Computed values

r2SCAN meta-GGA gives orthorhombic LaMg₄Zn₂ (Cmmm) an unscreened intraband plasma energy of 4.97 eV, a smallest principal value of unscreened ħω_p of 4.30 eV, a lowest plasmon energy of 11.50 eV, a quasi-static Q_LSPR (−ε1/ε2) at 633 nm of 0.58, a solar absorptance of an opaque sample of 30 % and a VLT (10 nm film) of 23 %.
r2SCAN meta-GGA gives tetragonal Ni₃VZn₂ (P4/mmm) an unscreened intraband plasma energy of 5.09 eV, a lowest plasmon energy of 13.36 eV, a quasi-static Q_LSPR (−ε1/ε2) at 633 nm of 0.23, a solar absorptance of an opaque sample of 36 %, a VLT (10 nm film) of 22 % and a width of the photon-energy range with hyperbolic dispersion of 0.00 eV.
r2SCAN meta-GGA gives hexagonal N₃ZnZr₄ (P6₃/mmc) an unscreened intraband plasma energy of 3.17 eV, a smallest principal value of unscreened ħω_p of 2.73 eV, a lowest plasmon energy of 14.89 eV, a quasi-static Q_LSPR (−ε1/ε2) at 633 nm of 0.19, a solar absorptance of an opaque sample of 37 % and a VLT (10 nm film) of 23 %.
r2SCAN meta-GGA gives hexagonal C₂GeSiV₄ (P-6m2) an unscreened intraband plasma energy of 3.71 eV, a smallest principal value of unscreened ħω_p of 3.37 eV, a lowest plasmon energy of 22.22 eV, a quasi-static Q_LSPR (−ε1/ε2) at 633 nm of 0.01, a solar absorptance of an opaque sample of 45 % and a VLT (10 nm film) of 27 %.
r2SCAN meta-GGA gives orthorhombic Al₄PtRhSr₂ (Amm2) an unscreened intraband plasma energy of 4.18 eV, a smallest principal value of unscreened ħω_p of 2.99 eV, a lowest plasmon energy of 13.47 eV, a quasi-static Q_LSPR (−ε1/ε2) at 633 nm of 0.58, a solar absorptance of an opaque sample of 41 % and a VLT (10 nm film) of 47 %.
r2SCAN meta-GGA predicts that Pd2PtAg2Au2 (C2/m) has an unscreened intraband plasma energy of 4.23 eV, a smallest principal value of unscreened ħω_p of 3.91 eV, a quasi-static Q_LSPR (−ε1/ε2) at 633 nm of 0.56, a solar absorptance of an opaque sample of 34 %, a VLT (10 nm film) of 26 % and a width of the photon-energy range with hyperbolic dispersion of 0.00 eV.
r2SCAN meta-GGA predicts that Sr2Au4In3 (Cmce) has an unscreened intraband plasma energy of 3.85 eV, a smallest principal value of unscreened ħω_p of 3.63 eV, a lowest plasmon energy of 9.26 eV, a quasi-static Q_LSPR (−ε1/ε2) at 633 nm of 1.1, a solar absorptance of an opaque sample of 25 % and a VLT (10 nm film) of 28 %.
r2SCAN+rVV10 gives monoclinic BiSc₆Te₅ (C2/m) an unscreened intraband plasma energy of 4.08 eV, a smallest principal value of unscreened ħω_p of 3.73 eV, a lowest plasmon energy of 16.87 eV, a solar absorptance of an opaque sample of 55 %, a VLT (10 nm film) of 57 % and a width of the photon-energy range with hyperbolic dispersion of 0.00 eV.
r2SCAN meta-GGA gives rhombohedral Th₂Zn₁₇ (R-3m) an unscreened intraband plasma energy of 3.96 eV, a smallest principal value of unscreened ħω_p of 3.80 eV, a lowest plasmon energy of 13.10 eV, a quasi-static Q_LSPR (−ε1/ε2) at 633 nm of 0.16, a solar absorptance of an opaque sample of 33 % and a VLT (10 nm film) of 11 %.
r2SCAN meta-GGA gives cubic Al₂Pr₅Ru₃ (I2₁3) an unscreened intraband plasma energy of 1.92 eV, a lowest plasmon energy of 13.06 eV, a solar absorptance of an opaque sample of 43 %, a VLT (10 nm film) of 16 % and an average imaginary part of the interband relative permittivity (800–2500 nm) of 34.
r2SCAN+rVV10 predicts that Tl4PoSe5 (I4/m) has an unscreened intraband plasma energy of 3.77 eV, a smallest principal value of unscreened ħω_p of 2.88 eV, a lowest plasmon energy of 13.96 eV, a quasi-static Q_LSPR (−ε1/ε2) at 633 nm of 0.10, a solar absorptance of an opaque sample of 41 % and a VLT (10 nm film) of 22 %.
r2SCAN meta-GGA gives tetragonal B₂GeRh₅Sc₂ (P4/mbm) an unscreened intraband plasma energy of 2.95 eV, a smallest principal value of unscreened ħω_p of 1.61 eV, a lowest plasmon energy of 13.51 eV, a solar absorptance of an opaque sample of 47 %, a VLT (10 nm film) of 23 % and a width of the photon-energy range with hyperbolic dispersion of 0.00 eV.
r2SCAN meta-GGA predicts that tetragonal N₅TaY₄ (I4) has an unscreened intraband plasma energy of 4.66 eV, a smallest principal value of unscreened ħω_p of 4.46 eV, a lowest plasmon energy of 2.01 eV, a width of the transparency window above the plasmon of 0.00 eV, a quasi-static Q_LSPR (−ε1/ε2) at 633 nm of 0.71 and a solar absorptance of an opaque sample of 46 %.
r2SCAN meta-GGA predicts that tetragonal Ir₃MgTa₂ (P4/mmm) has an unscreened intraband plasma energy of 5.77 eV, a smallest principal value of unscreened ħω_p of 5.04 eV, a lowest plasmon energy of 16.42 eV, a solar absorptance of an opaque sample of 41 %, a VLT (10 nm film) of 21 % and a width of the photon-energy range with hyperbolic dispersion of 0.00 eV.
r2SCAN meta-GGA gives tetragonal InRu₃Zr₂ (P4/mmm) an unscreened intraband plasma energy of 4.66 eV, a smallest principal value of unscreened ħω_p of 4.54 eV, a lowest plasmon energy of 12.49 eV, a solar absorptance of an opaque sample of 48 %, a VLT (10 nm film) of 20 % and a width of the photon-energy range with hyperbolic dispersion of 0.00 eV.
r2SCAN meta-GGA gives Y2Rh3ZnSi4 (P-4m2) an unscreened intraband plasma energy of 4.45 eV, a smallest principal value of unscreened ħω_p of 2.90 eV, a lowest plasmon energy of 17.52 eV, a quasi-static Q_LSPR (−ε1/ε2) at 633 nm of 0.43, a solar absorptance of an opaque sample of 39 % and a VLT (10 nm film) of 39 %.